Computed values

At the HSE06 hybrid DFT level, the point defect Cl_C in 4H-SiC (4H polytype, charge 0, spin 1/2, on the hexagonal site of C, about Cs symmetry, nucleus: C with 4 Si at 1.83 to 1.90 Å, 1.83 Å from the atom with the most spin) shows a principal ¹³C hyperfine coupling constant of smallest magnitude of 19.4 MHz, a principal ¹³C hyperfine coupling constant of intermediate magnitude of 19.6 MHz, a principal ¹³C hyperfine coupling constant of largest magnitude of 27.4 MHz and a core spin-polarisation contribution to the ¹³C Fermi contact term of -1.02 MHz.

At the r2SCAN meta-GGA level, one Cl atom replacing one O atom in amorphous Ga-Zn oxide (Ga:Zn atomic ratio 5:1) (O site, d(O–Ga) = 1.90, 1.92 Å and d(O–Zn) = 2.01, 2.12 Å in the defect-free cell, EF = E_CBM, chemical potentials from ½Cl2 and ½O2) (remark: a learned potential made the glass; not checked against measurements; one site in one model) shows a formation energy in charge state +1 of 2.99 eV and a formation energy in charge state -1 of 3.79 eV.